Calculated properties

MnSc2Si3 (P6_3/mmc) was studied in r²SCAN, where its theoretical band-gap energy equals 0.00 eV.
Au2TiHf (P4mm) was studied in r²SCAN, where its theoretical band-gap energy equals 0.00 eV.
Within HSE, AtCl3 (Cmc2_1) is found to have a theoretical band-gap energy of 2.32 eV.
Ni4SrSi6 (I-42m) was studied in r²SCAN, where its theoretical band-gap energy equals 0.00 eV.
MnCuTlSe2 (I-4m2) was studied in r²SCAN, where its theoretical band-gap energy equals 1.24 eV.
Within HSE, Ta3NpTl2O12 (R-3m) is found to have a theoretical band-gap energy of 2.47 eV.
TiCoBi2O6 (P2_1/c) was studied in HSE, where its theoretical band-gap energy equals 3.17 eV.
Within HSE, PaInI6 (C2/m) is found to have a theoretical band-gap energy of 1.68 eV.